With rev-vdW-DF2, we obtain for Al(CH3CH(CH2)CH3)3 adsorbed on Al/Sc-terminated Al3Sc(111) precovered with 10.3 Sc per nm² (2.03 nm² cell) (remark: the surface itself rearranges) a smallest bond length between Al of the adsorbate and Sc of the surface of 2.77 Å, a smallest bond length between C of the adsorbate and Sc of the surface of 2.31 Å, a smallest bond length between H of the adsorbate and Sc of the surface of 2.17 Å, an Al-C bond length of the adsorbed species of 2.20 Å and a longest C-C bond length in the adsorbate of 1.54 Å.